Computed values

YPdSn (Pnma) | r2SCAN | net magnetic moment 0.00 μB/atom